DFT results

1. a shorted capacitor of wurtzite AlN (0001) between W(110) electrodes, 8 cation planes thick, bcc W strained to fit the film, abrupt single-domain model, polarized from bottom to top, with one N vacancy in the layer of cation plane 7 from the bottom, one per 42 Å², neutral cell, planes counted from the interface that the polarization points away from: r2SCAN+rVV10 (remark: not checked against measurements) out-of-plane polar offset Δz(cation–anion) at cation plane 8 0.71 Å
2. shorted metal-ferroelectric-metal structure of Pca2_1 Hf<sub>0.5</sub>Zr<sub>0.5</sub>O<sub>2</sub>(001) with O-terminated RuO<sub>2</sub>(100) as top and bottom electrodes, 8 cation planes thick, ordered alloy, rutile RuO2 strained to fit the film, abrupt single-domain model, polarization counted from cubic fluorite, with 1/2 O added for each outermost cation at its top interface, polarized toward the top interface, planes counted from the interface that the polarization points away from: r2SCAN+rVV10 (remark: not checked against measurements) out-of-plane polar offset Δz(cation–anion) at cation plane 8 0.34 Å